rev-vdW-DF2 run on CaTlSCl (R3m), nanosheet, 1 layer finished: ΔEf = -1.7 eV per atom
r2SCAN run on Na4AgCl5 (R-3m) (remark: doubtful: it includes the strain energy of another functional's geometry) finished: ΔEf = -1.8 eV per atom